Simulation summary

Ca7Ir16VO48 (P1) by r2SCAN meta-GGA -> net spin moment 0.04 μB per atom